At the EAM (force field) level, FeNiCu₂ [P4mm] shows a wavenumber of the lowest-lying optical phonon at the Brillouin zone centre (negative if imaginary) of 125.7 cm-1.
At the optB88-vdW level, a neutral missing Te atom (v_{Te}) (site 3 of 3) in Hf₃S₂SeTe₃ [Cm] (vs. pure elements, 27 atoms/cell) (remark: doubtful: it includes the strain energy of another functional's geometry) shows an E_form of 3.0 eV.
At the PET-MAD-S 1.6 (machine-learned potential) level, Ti₄C₃Sb [P6₃/mmc] shows an elastic stiffness coefficient c44 of 97.69 GPa and a ν_VRH of 0.248.
At the HSE06 level, Sc₂IrNi₃ [R3̄m] shows a formation energy of -0.6 eV/atom.
At the PET-OMat-S (machine-learned potential) level, Hf replacing Ir (Hf_{Ir}) in alpha-Li₂IrO₃ (substituted fraction x = 1/6) shows a substitution energy E_sub of -8.3 eV.
According to HSE06, Co replacing Ni (Co_{Ni}) in RhNi₂Zn₃ [P4/mmm] (substituted fraction x = 1/8) has a N(E) within ~0.4 eV of E_F of 0.241 states/eV per atom.
At the PBEsol level, Pb₂CdSnSe₄(112̄0) [R3m] (t_film = 10.5 Å) shows an ionization potential (IP) of 4.6 eV.
According to PBEsol+SOC, Rh replacing Ca (Rh_{Ca}) in brownmillerite Ca₂Al₂O₅ (substituted fraction x = 1/8) has a total spin moment m_s of the cell of 0.991 μB, a highest spin moment of any atom of 0.745 μB and a max. abs. orbital moment on a single atom of 0.039 μB.
According to r²SCAN, SrCaCu₂O₄ [I4/mmm] has a N(E) within ~0.4 eV of E_F of 0.183 states/eV per atom, a Hill-averaged shear modulus G_H of 73.40 GPa, a Young's modulus E in the Hill approximation of 185.0 GPa, a ΔH_mix relative to SrCuO₂ (P4/mmm) and CaCuO₂ (P4/mmm) of 17.57 meV atom⁻¹, a ν_VRH of 0.260 and a polycrystalline longitudinal elastic wave velocity v_l of 6.543 km/s.
According to LDA+U, PbSb2O6-type MnSb₂O₆(112̄0) (t_film = 5.2 Å) (remark: doubtful: the cell's symmetry or starting geometry may have kept it from a lower structure) has a total magnetic moment per atom of 0.3 Bohr magnetons per atom.
At the r2SCAN+rVV10 level, the (11-20) surface of InGa4P4As [R3m] (7.9 Å film) shows a surface formation energy of 0.9 J/m^2.
At the HSE06 level, La₃NdS₄F₄ [I4mm] (remark: doubtful: it includes the strain energy of another functional's geometry) shows a ΔH_mix relative to NdSF (P4/nmm) and LaSF (P4/nmm) of 3.000 meV atom⁻¹.
According to PBEsol, the (11-20) surface of Rb4BeP2 [R-3m] (14.4 Å film) has an electron affinity (EA) of 2.0 eV.
According to r2SCAN+rVV10, the (100) surface of Cs2NiBr5 [I4mm] (18.8 Å film) has an ionization potential (IP) of 6.3 eV.
According to optB86b-vdW, neutral interstitial Ag (Agᵢ) in SrAgCuGe₂ [I4̄m2] (vs. pure elements, 25 atoms/cell) (remark: doubtful: it includes the strain energy of another functional's geometry) has an E_form of 1.8 eV.
At the r²SCAN level, W replacing Al (W_{Al}) in purple plague (AuAl₂) (substituted fraction x = 1/16) shows a N(E) within ~0.4 eV of E_F of 0.255 states/eV per atom.
At the PET-MAD-S 1.6 (machine-learned potential) level, TiAl₆(100) [C2/m] (t_film = 9.5 Å) shows a surface formation energy of 1.1 J/m^2.
According to LDA, the (11-20) surface of Co2Cu5 [R-3m] (6.2 Å film) has a theoretical band gap of 0.0 eV.
At the SevenNet-l3i5 (machine-learned potential) level, Lu₃Ni₂PdPb₃ [P6̄2m] shows a cell volume per atom of 21 Å3/atom.
According to SevenNet-0 (machine-learned potential), SrCaRuH6 [F-43m] has a formation energy of -0.6 eV/atom.
According to r2SCAN+SOC, Hg replacing Tl (Hg_{Tl}) (site 1 of 2) in RbTl₂InBr₄ [P2/m] (substituted fraction x = 1/8) (remark: doubtful: it includes the strain energy of another functional's geometry) has a substitution energy E_sub of 1.4 eV.
At the r2SCAN+D3(BJ) level, Cd₅HgO₆ [C2/m] shows a density ρ of 8.962 g/cm3, an average nearest-neighbour interatomic distance of 2.332 Å, an a of 5.806 Å, a unit cell dimension b of 10.03 Å, a cell length c of 5.803 Å and an interaxial angle β in the conventional cell of 109.7 deg.
According to r²SCAN, Zr4AlC2Sb [P-6m2] has a N(E) within ~0.2 eV of E_F of 0.358 states/eV per atom.
According to r²SCAN, the (101) surface of Ti3Sb [I4/mcm] (4.6 Å film) has a N(E) within ~0.2 eV of E_F of 0.940 states/eV per atom.
At the r²SCAN level, the (001) surface of Mn2Fe [C2/c] (5.9 Å film) (remark: doubtful) shows a theoretical band gap of 0.0 eV.
According to vdW-DF-cx, neutral interstitial P (Pᵢ) in MgV₂P₂O₁₀ [C2/m] (30-site supercell) has a total spin moment m_s of the cell of 7 μB and a highest spin moment of any atom of 2.201 μB.
At the HSE06 level, the (110) surface of Co3Pt4Cu [P4/mmm] (9.5 Å film) shows a theoretical band gap of 0.0 eV.
According to PBEsol, Lu₂O₃(0001) [R3̄c] (t_film = 4.9 Å) has a theoretical minimum direct band gap of 2.222 eV. Experimentally, bulk Lu2O3 (cubic, Ia-3) has a band gap of 5.8 eV.
According to r²SCAN, a neutral missing Au atom (v_{Au}) in Ti₂MoAu [P4/mmm] (32-site supercell) has a N(E) within ~0.4 eV of E_F of 0.824 states/eV per atom.
According to r²SCAN, CdGa2SiAs4 [I-42m] has a formation energy of -0.3 eV/atom.
According to HSE12s, TiNi₄ [I4/m] has a N(E) within ~0.2 eV of E_F of 0.789 states/eV per atom.
At the PBEsol level, CsRbNaAs [P6₃mc] (remark: doubtful: the gap is so narrow that the bands may be inverted) shows a conduction-band effective mass of 0.12 m_0.